Calculated properties

With r2SCAN, we obtain for AgAu₄Mg₂Zn [P4/mmm] a ⟨q_Bader⟩(Mg) of 1.64 e, a ⟨q_Bader⟩(Ag) of 0.01 e, a ⟨q_Bader⟩(Au) of -0.95 e and a ⟨q_Bader⟩(Zn) of 0.52 e.